At the DFT-r2SCAN level, cubic Ba-Rh-In compound BaRhIn₃ (space group Pm-3m) shows a formation energy of -0.52 eV/atom.

According to HSE06+D3, monoclinic niobium oxydiiodide (space group C2) has a volume of 25.7 Å³/atom.